heavily doped CdTe (F-43m) with 1.56% substitution of Te by As ([As] = 2.3×10²⁰ cm⁻³), periodically arranged neutral impurities, cell dimensions from r2SCAN+rVV10 for the undoped crystal, no spin-orbit interaction; r2SCAN (remark: the same calculation in HSE06 missed its lab check); optical band gap widening 0.112 eV; free-hole optical mass m_opt 0.641 mₑ; unscreened plasma frequency 0.697 eV